First-principles data

We ran r2SCAN+rVV10 on a freestanding Hf0.5Zr0.5O2 membrane with (101) faces and 6 cation layers, derived from the tetragonal P42/nmc polymorph (indexed on a 3.6 × 3.6 × 5.2 Å cell, Hf and Zr in alternate planes, bare, 2 Nd for Hf and 1 O vacancy per 45 Å² cell, dopants in the second cation layer) (remark: this method missed its lab check; the doped film is only metastable; includes the doped film's leaving its phase with the dopants in the middle) and found that its ΔE_seg from the slab center, negative if favorable is -0.123 eV per Nd.